First-principles data

AlZn2NS2 in No. 36 was studied in SevenNet-0+D3(BJ) (machine-learned potential), where its min. optical phonon freq. at Γ (imag. as negative) equals 75.75 cm-1.
AgCNSe in No. 58 was studied in MACE-MPA-0 (machine-learned potential), where its min. optical phonon freq. at Γ (imag. as negative) equals 24.96 cm-1.
Within r2SCAN meta-GGA, zinc orthogermanate in No. 148 (under uniaxial strain of -3% in the [0001] direction) is found to have a min. optical phonon freq. at Γ (imag. as negative) of 64.52 cm-1.
GaSeO in No. 1 was studied in r2SCAN meta-GGA (remark: doubtful: the k-mesh, or the interpolation on it, may be too coarse), where its min. optical phonon freq. at Γ (imag. as negative) equals 49.58 cm-1.
C8H10ClN3O in No. 2 (at 0.5 GPa) was studied in PET-OMAD-S+D3(BJ) (machine-learned potential) (remark: doubtful: it relaxed to a cell whose proportions differ from the given one's by over 8%), where its min. optical phonon freq. at Γ (imag. as negative) equals 49.52 cm-1.
Within SevenNet-l3i5 (machine-learned potential), Cu2Ga2Sr3O5Se2 in No. 139 is found to have a min. optical phonon freq. at Γ (imag. as negative) of 48.51 cm-1.
Within DFT (PBEsol), SrCaFeH6 in F-43m is found to have a min. optical phonon freq. at Γ (imag. as negative) of 174.0 cm-1 and an optical anisotropy Δn (n_e − n_o) of 0.000.
GaTi4C2Se in No. 187 was studied in MACE-MPA-0 (machine-learned potential), where its min. optical phonon freq. at Γ (imag. as negative) equals 96.75 cm-1.